Calculated properties

crystal; space group; system; theory; result
TiNbCo6 intermetallic; P4/mmm, #123; biaxially strained by +0.75% in the (001) plane; DFT-r2SCAN; V/N 11.5 A^3/atom
NiAs-type AuSn; -; +1.5% shear deformation between [0001] and [11-20]; optB86b-vdW; "D(E) averaged from about 0.2 eV below to about 0.2 eV above E_F 0.328 states/eV per atom; Fermi-surface average of v_F 11.37 10⁵ m/s; E_strain 0.395 meV/atom; τ_shear 0.381 GPa"